Relaxed structures from a DFT study of interstitial O near the interface of SiO2 on 4H-SiC(1-100)

They can include metastable forms and reference structures, such as a clean host or a free molecule. Learned potentials proposed many of the starting structures, and made any amorphous part.

A periodic cell (C80H4O70Si112, charge -2), relaxed in r2SCAN:
266
Lattice="12.3112 0 0 0 10.0772 0 -0.1149 0.7693 25.09" pbc="T T T"
C 4.589 7.271 0.147
C 7.793 7.096 0.205
C 1.492 7.186 0.236
H 3.03 10.053 0.198
Si 1.48 5.279 0.329
Si 10.71 5.141 0.378
C 10.756 7.04 0.373
Si 6.172 7.787 1.029
Si 3.029 2.831 1.122
C 6.09 4.549 1.126
C 3.038 4.689 1.149
Si 3.066 7.768 1.12
Si 6.104 2.726 1.178
Si 12.29 2.674 1.181
Si 9.181 2.75 1.241
C 9.143 4.567 1.167
C 12.284 4.553 1.202
Si 9.225 7.76 1.19
Si 12.287 7.76 1.181
C 3.033 9.643 1.218
C 12.236 9.643 1.211
C 6.172 9.679 1.18
C 9.201 9.659 1.203
Si 1.499 0.214 2.048
Si 4.59 0.219 2.025
C 1.527 2.1 2.046
C 4.544 2.107 2.017
Si 7.672 0.205 2.1
Si 10.725 0.202 2.106
C 7.644 2.089 2.095
C 10.745 2.089 2.095
Si 3.059 5.25 2.89
Si 6.122 5.213 2.857
Si 9.179 5.211 2.901
C 3.058 7.146 2.92
C 6.154 7.126 2.854
Si 12.282 5.204 2.956
C 9.215 7.117 2.957
C 12.29 7.11 2.953
Si 1.516 2.723 3.815
Si 4.571 2.726 3.791
Si 7.657 2.723 3.833
Si 10.745 2.719 3.841
C 1.52 4.609 3.85
C 4.585 4.612 3.811
C 7.652 4.606 3.83
C 10.731 4.603 3.846
Si 7.667 7.739 3.8
Si 10.749 7.738 3.833
Si 1.522 7.751 3.816
Si 4.611 7.754 3.768
C 1.503 9.642 3.835
C 4.597 9.646 3.815
C 7.673 9.629 3.862
C 10.741 9.628 3.87
Si 3.052 0.193 4.696
Si 6.126 0.196 4.704
Si 9.206 0.191 4.735
Si 12.284 0.194 4.723
C 3.046 2.089 4.711
C 6.113 2.089 4.702
C 9.205 2.087 4.737
C 12.286 2.09 4.727
Si 1.512 5.232 5.608
Si 4.589 5.233 5.57
Si 7.664 5.232 5.585
Si 10.741 5.231 5.601
C 1.516 7.128 5.616
C 4.602 7.131 5.578
C 7.672 7.126 5.598
C 10.751 7.123 5.622
Si 3.045 2.713 6.469
Si 6.125 2.713 6.457
Si 9.211 2.714 6.495
Si 12.28 2.715 6.486
C 3.056 4.603 6.506
C 6.121 4.6 6.475
C 9.208 4.603 6.502
C 12.274 4.604 6.513
Si -0.026 7.748 6.5
Si 3.064 7.748 6.476
Si 9.21 7.749 6.488
Si 6.137 7.75 6.467
C -0.027 9.637 6.51
C 3.05 9.637 6.489
C 6.133 9.639 6.49
C 9.216 9.638 6.517
C 4.59 2.084 7.339
C 1.5 2.086 7.371
C 7.665 2.086 7.366
C 10.754 2.095 7.411
Si 1.511 10.268 7.374
Si 4.592 10.266 7.354
Si 7.672 10.27 7.371
Si 10.754 10.273 7.396
Si 6.125 5.229 8.232
Si 3.058 5.227 8.279
Si 9.211 5.233 8.266
Si 12.267 5.231 8.283
C -0.033 7.124 8.298
C 3.066 7.123 8.277
C 6.148 7.122 8.252
C 9.215 7.127 8.278
Si 1.492 2.703 9.13
Si 4.596 2.709 9.082
Si 7.666 2.712 9.124
C 7.658 4.6 9.11
Si 4.626 7.736 9.142
C 4.599 9.62 9.132
Si 10.755 2.719 9.189
C 1.495 4.593 9.16
C 4.612 4.598 9.178
C 10.731 4.61 9.224
Si 1.519 7.747 9.153
Si 7.678 7.752 9.151
Si 10.736 7.753 9.184
C 1.506 9.634 9.165
C 7.683 9.638 9.154
C 10.761 9.643 9.186
C 3.056 2.051 9.925
C 6.112 2.073 9.97
C 9.199 2.084 10.033
Si 3.064 10.231 10.012
Si 6.132 10.267 9.998
Si 9.219 10.277 10.047
C -0.011 2.102 10.119
Si -0.018 10.275 10.086
Si 7.652 5.237 10.85
Si 1.491 5.239 10.917
C 1.526 7.13 10.94
C 4.669 7.116 10.937
C 7.685 7.136 10.944
Si 4.653 5.222 10.982
Si 10.723 5.261 11.021
C 10.719 7.154 11.002
Si 3.04 2.702 11.617
Si 6.072 2.677 11.717
Si 9.213 2.688 11.8
C 3.039 4.59 11.754
C 9.127 4.565 11.787
Si 3.116 7.699 11.78
Si -0.022 7.768 11.811
Si 6.179 7.802 11.835
C 3.078 9.571 11.806
C 6.142 9.676 11.772
C 9.224 9.695 11.842
Si -0.011 2.757 11.93
C 6.212 4.551 11.868
C -0.037 4.652 11.93
Si 9.182 7.818 11.875
C -0.012 9.63 11.889
C 4.52 2.091 12.6
C 7.608 2.115 12.64
C 1.616 2.053 12.657
C 10.739 2.088 12.725
Si 1.573 10.225 12.697
Si 4.596 10.277 12.659
Si 7.654 10.327 12.679
Si 10.765 10.29 12.788
O 8.701 4.941 13.163
O 3.288 6.927 13.239
O -0.057 7.111 13.317
Si 7.156 4.445 13.528
Si 2.996 5.335 13.456
O 6.388 7.491 13.467
O 8.982 7.559 13.511
Si 0.092 5.51 13.605
H 10.671 2.474 13.751
O 7.312 2.832 13.896
O 2.125 2.525 13.96
Si 3.77 2.773 14.13
H 4.632 9.823 14.066
O 1.569 5.249 14.201
O 1.726 9.738 14.239
O 7.617 9.715 14.196
O 4.008 4.402 14.335
Si 7.664 8.083 14.339
O 10.822 9.807 14.356
O 11.38 5.088 14.775
O 6.65 5.113 14.874
O 4.204 2.07 15.494
O 2.801 7.745 15.733
Si 1.765 9 15.674
O 7.665 7.791 15.928
Si 11.195 9.392 15.881
O 0.243 8.5 15.954
Si 11.325 4.675 16.336
O 11.024 3.084 16.401
Si 6.099 5.161 16.389
O 5.072 6.414 16.439
O 9.97 8.654 16.596
O 11.54 0.609 16.761
Si 3.992 7.533 16.829
O 2.277 10.081 16.784
Si 4.182 2.834 16.923
O 5.465 3.789 16.966
O 10.1 5.445 17.027
O 2.929 3.844 17.07
O 0.432 4.928 17.115
O 4.633 9.033 17.078
Si 8.521 8.329 17.241
O 7.399 5.273 17.29
Si 11.679 2.029 17.442
O 0.908 2.431 17.729
Si 3.598 10.137 17.744
Si 1.515 3.934 17.835
O 4.162 1.571 17.942
O 7.789 9.618 17.938
Si 8.804 5.509 18.001
O 3.257 7.108 18.208
O 8.7 7.119 18.338
O 10.956 2.125 18.868
O 8.941 4.299 19.078
O 3.242 9.572 19.216
O 1.813 4.368 19.354
Si 8.028 10.171 19.49
Si 3.375 7.983 19.58
O 9.606 9.767 19.594
O 7.875 1.759 19.736
O 4.862 7.696 20.121
Si 8.549 3.224 20.277
O 11.714 8.171 20.326
O 7.042 9.261 20.435
Si 11.247 2.149 20.469
O 2.104 7.589 20.465
Si 10.697 9.387 20.732
Si 1.161 4.354 20.846
O 0.133 3.118 20.89
O 11.591 0.65 20.958
O 0.365 5.758 21.023
O 9.872 2.729 21.073
Si 0.621 7.358 21.071
Si 6.123 8.039 21.101
O 7.799 4.216 21.325
O 6.924 6.657 21.344
O 2.308 4.074 21.954
O 9.739 9.1 21.979
O 9.318 6.581 22.11
Si 7.94 5.643 22.165
O 5.434 8.541 22.444
O 0.637 7.918 22.564
Si 9.415 7.933 23.035
O 2.919 9.036 23.116
Si 2.59 4.479 23.508
O 3.852 5.455 23.637
Si 4.463 9.012 23.626
O 8.058 5.21 23.725
Si 1.404 8.811 23.661
O 0.74 10.316 23.689
O 4.937 10.588 23.768
O 7.641 0.917 23.886
O 10.486 0.877 23.909
O 1.279 5.35 23.932
O 8.038 8.252 23.873
O 6.037 6.327 24.006
O 10.681 8.121 24.041
H 10.685 5.515 24.052
Si 11.971 1.049 24.59
Si 6.168 1.162 24.586
Si 9.066 1.216 24.634
O 2.801 3.237 24.576
O -0.107 2.665 24.791
O 5.976 2.769 24.778
O 9.098 2.824 24.854
Si 4.68 6.12 24.947
Si 7.344 5.967 25.049

A periodic cell (C80H4O70Si112), relaxed in r2SCAN:
266
Lattice="12.3112 0 0 0 10.0772 0 -0.1149 0.7693 25.09" pbc="T T T"
C 4.633 7.173 0.141
Si 4.54 5.261 0.168
C 1.513 7.168 0.239
H 3.058 10.018 0.177
Si 1.488 5.277 0.326
C 7.759 7.037 0.257
C 10.736 7.01 0.345
Si 7.689 5.139 0.372
Si 10.752 5.12 0.371
Si 6.112 2.671 1.148
Si 3.04 2.768 1.127
C 6.076 4.558 1.085
Si 3.079 7.748 1.124
Si 6.169 7.75 1.08
Si 0 2.637 1.172
C -0.001 4.524 1.19
C 9.208 4.515 1.241
C 3.048 4.662 1.191
Si 9.23 7.74 1.215
Si 12.289 7.744 1.16
C 3.063 9.616 1.2
C 6.184 9.634 1.169
C 9.213 9.632 1.197
C 12.254 9.622 1.198
Si 9.214 2.67 1.265
Si 1.518 0.179 2.046
Si 4.609 0.189 2.028
C 1.545 2.073 2.04
C 4.565 2.086 2.012
Si 7.681 0.171 2.1
Si 10.746 0.167 2.109
C 7.648 2.068 2.083
C 10.771 2.059 2.1
Si 6.112 5.204 2.904
C 3.07 7.127 2.918
C 6.156 7.102 2.876
C 12.292 7.091 2.933
Si 3.058 5.238 2.954
Si 9.214 5.198 2.983
Si 12.295 5.19 2.962
C 9.224 7.095 2.969
Si 1.528 2.696 3.825
Si 4.583 2.697 3.806
Si 7.665 2.694 3.843
C 4.592 4.587 3.823
C 7.654 4.583 3.827
Si 1.524 7.736 3.818
Si 4.612 7.742 3.795
Si 7.677 7.724 3.826
Si 10.764 7.723 3.847
C 1.515 9.623 3.825
C 4.609 9.63 3.811
Si 10.763 2.69 3.857
C 1.525 4.586 3.85
C 10.757 4.578 3.858
C 7.682 9.612 3.857
C 10.753 9.609 3.866
Si -0.014 0.174 4.73
Si 3.061 0.174 4.704
Si 6.137 0.177 4.715
Si 9.218 0.172 4.742
C -0.01 2.07 4.726
C 3.057 2.07 4.708
C 6.124 2.07 4.702
C 9.214 2.069 4.73
Si 1.518 5.218 5.625
Si 4.597 5.219 5.597
Si 7.668 5.217 5.605
Si 10.756 5.217 5.623
C 1.522 7.113 5.607
C 4.607 7.115 5.582
C 7.679 7.109 5.602
C 10.761 7.107 5.621
Si -0.021 2.7 6.497
Si 3.054 2.698 6.479
Si 6.134 2.697 6.469
Si 9.22 2.699 6.503
C -0.026 4.589 6.516
C 3.063 4.589 6.504
C 6.128 4.585 6.48
C 9.215 4.589 6.498
Si -0.018 7.736 6.509
Si 3.068 7.736 6.486
Si 6.143 7.739 6.481
Si 9.219 7.737 6.499
C -0.018 9.623 6.504
C 3.058 9.624 6.483
C 6.142 9.625 6.487
C 9.223 9.625 6.51
C 4.599 2.072 7.337
C 1.51 2.074 7.368
C 7.673 2.075 7.364
C 10.761 2.083 7.405
Si 1.519 10.257 7.379
Si 4.6 10.254 7.359
Si 7.681 10.259 7.378
Si 10.761 10.261 7.399
Si 6.132 5.221 8.246
Si -0.036 5.222 8.295
Si 3.065 5.219 8.289
Si 9.217 5.224 8.276
C -0.026 7.115 8.295
C 3.071 7.114 8.274
C 6.154 7.113 8.251
C 9.221 7.117 8.275
Si 1.5 2.696 9.135
Si 4.604 2.703 9.089
Si 7.672 2.706 9.133
C 7.665 4.593 9.111
Si 4.631 7.73 9.146
C 4.607 9.614 9.125
Si 10.76 2.712 9.194
C 1.503 4.585 9.157
C 4.618 4.591 9.176
C 10.736 4.603 9.221
Si 1.525 7.742 9.159
Si 7.684 7.746 9.157
Si 10.741 7.747 9.188
C 1.513 9.627 9.157
C 7.688 9.632 9.15
C 10.763 9.636 9.176
C 3.064 2.047 9.922
C 6.119 2.07 9.972
C 9.205 2.081 10.032
Si 3.073 10.227 10.009
Si 6.137 10.263 10.002
Si 9.224 10.274 10.049
C -0.004 2.096 10.111
Si -0.015 10.269 10.078
Si 1.499 5.236 10.919
Si 7.655 5.236 10.859
C 1.53 7.126 10.938
C 4.673 7.114 10.932
C 7.69 7.134 10.941
Si 4.658 5.221 10.988
Si 10.727 5.259 11.027
C 10.722 7.151 10.996
Si 3.049 2.703 11.619
Si 6.076 2.678 11.726
Si 9.217 2.69 11.806
C 3.046 4.59 11.751
C 9.129 4.567 11.792
Si 3.121 7.701 11.778
Si -0.021 7.764 11.812
Si 6.182 7.802 11.832
C 3.085 9.571 11.789
C 6.145 9.676 11.77
C 9.227 9.696 11.836
Si -0.005 2.756 11.926
C -0.029 4.649 11.917
C 6.213 4.552 11.871
Si 9.186 7.819 11.874
C -0.014 9.627 11.866
C 1.62 2.054 12.647
C 4.524 2.091 12.605
C 7.612 2.12 12.645
C 10.746 2.091 12.716
Si 1.571 10.227 12.661
Si 4.597 10.278 12.659
Si 7.657 10.331 12.678
Si 10.771 10.295 12.775
O 8.698 4.945 13.166
O 3.298 6.933 13.234
O 12.246 7.1 13.314
Si 7.152 4.453 13.543
Si 3.004 5.342 13.454
O 6.391 7.487 13.459
O 8.987 7.56 13.505
Si 0.1 5.498 13.595
H 10.682 2.473 13.744
O 7.31 2.837 13.9
O 2.127 2.513 13.955
Si 3.769 2.778 14.138
H 4.624 9.817 14.064
O 1.576 5.254 14.194
O 1.699 9.7 14.178
O 7.619 9.714 14.191
O 4.012 4.407 14.332
Si 7.666 8.084 14.327
O 10.832 9.822 14.34
O 11.394 5.021 14.745
O 6.637 5.128 14.886
O 4.194 2.107 15.518
Si 1.751 9.022 15.631
O 2.799 7.781 15.723
O 7.66 7.797 15.916
Si 11.197 9.431 15.87
O 0.237 8.531 15.958
Si 11.31 4.704 16.326
Si 6.085 5.199 16.404
O 10.955 3.135 16.507
O 5.059 6.458 16.482
O 9.96 8.712 16.577
O 11.529 0.657 16.745
O 2.264 10.18 16.652
Si 3.956 7.566 16.85
Si 4.162 2.885 16.941
O 10.088 5.559 16.92
O 5.453 3.83 16.991
O 2.921 3.912 17.105
O 0.41 4.971 17.116
Si 8.515 8.375 17.205
O 4.568 9.07 17.157
O 7.387 5.313 17.307
Si 11.674 2.052 17.471
O 0.906 2.47 17.708
Si 3.502 10.211 17.703
Si 1.49 3.977 17.836
Si 8.825 5.588 17.929
O 7.767 9.671 17.878
O 4.111 1.619 17.961
O 3.16 7.133 18.201
O 8.71 7.182 18.316
O 11.021 2.076 18.938
O 9.056 4.376 18.997
O 2.939 9.66 19.121
O 1.73 4.38 19.382
Si 7.961 10.279 19.399
Si 3.146 8.095 19.512
O 7.875 1.865 19.593
O 9.503 9.812 19.634
Si 8.567 3.296 20.137
O 4.623 7.978 20.125
O 1.913 7.637 20.413
O 11.533 8.146 20.449
O 6.867 9.493 20.355
Si 11.22 2.156 20.544
O 6.847 6.828 20.793
Si 10.538 9.397 20.802
Si 1.137 4.347 20.887
Si 5.997 8.212 20.915
O 9.829 2.822 21.044
O 0.144 3.075 21.021
O 11.43 0.648 21.105
O 7.688 4.286 21.105
O 0.301 5.731 21.106
Si 0.491 7.343 21.107
Si 7.623 5.777 21.751
O 2.38 4.141 21.944
O 9.509 9.042 21.991
O 9.034 6.495 22.183
O 5.519 8.336 22.457
O 0.6 7.892 22.609
O 6.702 5.655 23.133
Si 9.242 7.873 23.05
O 2.962 8.928 23.099
Si 2.706 4.49 23.494
Si 1.433 8.778 23.648
Si 4.512 8.894 23.582
O 0.804 10.297 23.698
O 5 10.459 23.731
O 4.042 5.414 23.759
O 10.519 0.836 23.907
O 7.674 0.887 23.878
O 1.418 5.391 23.923
O 7.907 8.187 23.948
O 7.771 5.124 24.01
O 10.555 8.037 24.001
H 10.628 5.447 24.055
Si 12.008 1.025 24.573
Si 6.191 1.093 24.563
Si 9.098 1.186 24.621
O 2.85 3.242 24.569
O -0.08 2.645 24.778
O 5.965 2.701 24.76
O 9.132 2.801 24.855

A periodic cell (C80H4O70Si112, charge +1, net moment 1 μB), relaxed in r2SCAN:
266
Lattice="12.3112 0 0 0 10.0772 0 -0.1149 0.7693 25.09" pbc="T T T"
C 4.614 7.197 0.136
Si 4.464 5.28 0.163
C 7.714 7.109 0.158
C 1.507 7.164 0.228
H 3.049 10.029 0.172
Si 10.917 5.08 0.349
Si 1.513 5.275 0.327
C 10.737 6.967 0.336
C 6.022 4.594 1.009
Si 6.132 2.704 1.107
Si 3.053 2.772 1.118
Si 3.067 7.766 1.127
Si 6.139 7.815 1.072
Si 0.036 2.615 1.18
C 9.426 4.417 1.205
C 0.092 4.506 1.225
C 3.041 4.666 1.198
Si 9.209 7.719 1.208
Si 12.299 7.739 1.176
C 3.066 9.629 1.195
C 9.215 9.609 1.182
C 12.262 9.603 1.191
C 6.181 9.679 1.151
Si 9.302 2.588 1.276
Si 1.524 0.177 2.05
Si 4.609 0.217 2.022
C 1.573 2.064 2.046
C 4.59 2.11 1.994
Si 10.763 0.131 2.111
Si 7.685 0.185 2.085
C 10.827 2.003 2.122
C 7.675 2.089 2.051
Si 6.123 5.229 2.842
C 6.16 7.127 2.845
Si 9.208 5.202 2.924
C 3.068 7.135 2.913
C 12.296 7.083 2.936
Si 0.005 5.183 2.97
Si 3.061 5.245 2.955
C 9.216 7.091 2.95
Si 1.541 2.696 3.828
Si 4.597 2.712 3.793
Si 7.675 2.703 3.819
C 4.611 4.604 3.796
C 7.654 4.593 3.778
C 10.753 4.57 3.821
Si 1.528 7.74 3.826
Si 7.675 7.738 3.815
Si 10.764 7.714 3.847
Si 4.612 7.756 3.787
C 1.519 9.624 3.826
C 4.613 9.643 3.799
C 7.685 9.623 3.841
Si 10.777 2.68 3.855
C 1.539 4.586 3.862
C 10.756 9.593 3.867
Si -0.011 0.172 4.733
Si 3.067 0.183 4.703
Si 6.141 0.189 4.708
Si 9.22 0.174 4.737
C 0.001 2.069 4.729
C 3.074 2.078 4.703
C 6.136 2.081 4.686
C 9.22 2.072 4.717
Si 1.523 5.22 5.629
Si 4.605 5.227 5.58
Si 7.668 5.224 5.576
Si 10.752 5.212 5.604
C 1.523 7.115 5.608
C 4.61 7.124 5.569
C 7.678 7.116 5.586
C 10.758 7.101 5.613
Si -0.016 2.701 6.497
Si 3.062 2.704 6.476
Si 6.14 2.704 6.459
Si 9.221 2.701 6.494
C -0.028 4.59 6.506
C 3.072 4.595 6.499
C 6.135 4.592 6.463
C 9.212 4.59 6.479
Si -0.019 7.736 6.509
Si 3.07 7.741 6.485
Si 6.144 7.746 6.475
Si 9.218 7.739 6.493
C -0.017 9.623 6.504
C 3.061 9.629 6.48
C 6.144 9.633 6.478
C 9.224 9.627 6.504
C 4.606 2.078 7.331
C 1.516 2.078 7.366
C 7.677 2.079 7.356
C 10.762 2.085 7.399
Si 1.521 10.261 7.381
Si 4.603 10.261 7.358
Si 7.682 10.263 7.375
Si 10.761 10.263 7.399
Si 6.132 5.227 8.235
C 6.153 7.119 8.243
Si 3.066 5.225 8.287
Si 9.215 5.229 8.264
Si 12.272 5.226 8.289
C -0.029 7.117 8.292
C 3.071 7.119 8.271
C 9.218 7.121 8.268
Si 1.5 2.7 9.134
Si 4.604 2.709 9.086
Si 7.672 2.711 9.126
C 7.664 4.598 9.103
Si 4.63 7.736 9.146
C 4.607 9.619 9.124
C 7.688 9.637 9.147
Si 10.762 2.715 9.189
C 1.5 4.59 9.155
C 4.62 4.597 9.172
C 10.733 4.605 9.215
Si 1.522 7.745 9.159
Si 10.738 7.749 9.188
Si 7.683 7.751 9.154
C 1.513 9.631 9.158
C 10.763 9.638 9.176
C 3.065 2.051 9.921
C 6.121 2.075 9.967
C 9.204 2.083 10.027
Si 3.071 10.231 10.013
Si 6.137 10.268 10.001
C -0.005 2.1 10.111
Si -0.016 10.272 10.085
Si 9.225 10.275 10.051
Si 1.491 5.241 10.923
Si 7.65 5.244 10.851
C 1.524 7.131 10.936
C 4.67 7.121 10.932
C 7.685 7.139 10.938
Si 4.652 5.228 10.988
Si 10.726 5.261 11.023
C 10.715 7.152 10.996
Si 3.045 2.709 11.619
Si 6.069 2.687 11.719
Si 9.221 2.691 11.795
C 3.04 4.596 11.751
C 9.119 4.569 11.791
Si 3.115 7.705 11.782
Si -0.025 7.768 11.815
Si 6.178 7.808 11.835
C 3.082 9.576 11.794
C 6.144 9.684 11.769
C 9.226 9.699 11.839
Si -0.008 2.762 11.927
C 6.211 4.558 11.867
C -0.04 4.654 11.929
Si 9.18 7.821 11.881
C -0.017 9.631 11.875
C 4.522 2.098 12.603
C 7.607 2.124 12.647
C 1.619 2.055 12.651
C 10.74 2.092 12.718
Si 1.568 10.227 12.678
Si 4.595 10.283 12.663
Si 7.658 10.331 12.682
Si 10.768 10.296 12.791
O 8.702 4.946 13.159
O 3.286 6.935 13.236
O 12.242 7.11 13.317
Si 7.15 4.466 13.538
Si 2.99 5.345 13.461
O 6.384 7.493 13.46
O 8.973 7.563 13.511
Si 0.08 5.512 13.62
H 10.672 2.481 13.744
O 7.331 2.844 13.886
O 2.124 2.519 13.953
Si 3.767 2.783 14.14
H 4.627 9.824 14.067
O 1.561 5.25 14.199
O 1.701 9.711 14.199
O 7.613 9.722 14.193
O 4.006 4.411 14.331
Si 7.653 8.091 14.339
O 10.821 9.84 14.359
O 11.366 5.084 14.787
O 6.639 5.123 14.885
O 4.2 2.1 15.51
O 2.774 7.772 15.736
Si 1.738 9.024 15.654
O 7.631 7.818 15.93
Si 11.173 9.437 15.895
O 0.219 8.545 15.97
Si 11.292 4.711 16.361
Si 6.079 5.196 16.403
O 10.959 3.13 16.476
O 5.048 6.449 16.454
O 9.932 8.702 16.584
O 2.257 10.163 16.695
O 11.482 0.649 16.799
Si 3.954 7.558 16.841
Si 4.163 2.872 16.938
O 5.446 3.827 16.986
O 10.079 5.514 17.044
O 2.907 3.881 17.091
O 0.406 4.962 17.128
O 4.577 9.06 17.13
Si 8.484 8.393 17.225
O 7.379 5.319 17.304
Si 11.642 2.064 17.485
O 0.879 2.457 17.733
Si 3.525 10.196 17.713
Si 1.484 3.958 17.836
O 7.753 9.7 17.907
O 4.128 1.607 17.956
Si 8.778 5.598 18.005
O 3.194 7.124 18.212
O 8.663 7.204 18.343
O 10.963 2.155 18.943
O 8.909 4.442 19.151
O 3.027 9.639 19.154
O 1.747 4.372 19.376
Si 7.964 10.294 19.435
Si 3.221 8.07 19.53
O 9.519 9.842 19.626
O 7.843 1.874 19.697
O 4.701 7.91 20.136
Si 8.498 3.317 20.276
O 11.621 8.189 20.364
O 6.912 9.462 20.4
Si 11.191 2.195 20.546
O 1.996 7.626 20.455
Si 10.596 9.407 20.744
Si 1.133 4.358 20.869
O 6.92 6.808 20.945
O 0.12 3.109 21.019
Si 6.048 8.182 20.962
O 11.44 0.678 21.081
O 9.811 2.838 21.106
O 0.316 5.755 21.077
Si 0.536 7.362 21.073
O 7.638 4.245 21.346
O 2.368 4.141 21.936
O 9.604 8.954 21.934
Si 7.581 5.748 21.982
O 9.041 6.404 22.393
O 5.531 8.358 22.49
O 0.581 7.907 22.587
Si 9.299 7.869 23.048
O 2.953 8.933 23.085
O 6.739 5.776 23.387
Si 2.687 4.492 23.478
Si 1.426 8.779 23.628
Si 4.496 8.925 23.576
O 4.002 5.446 23.746
O 0.814 10.301 23.693
O 4.982 10.492 23.728
O 10.529 0.798 23.89
O 7.671 0.92 23.857
O 1.402 5.39 23.925
O 7.991 8.366 23.934
H 10.84 5.411 24.038
O 10.585 8.045 24.033
Si 6.189 1.129 24.534
Si 12.011 1.015 24.564
Si 9.108 1.157 24.598
O 2.855 3.253 24.563
O 5.982 2.741 24.719
O -0.071 2.631 24.784
O 9.188 2.762 24.854
Si 7.133 6.07 24.934
O 8.533 5.303 25.074
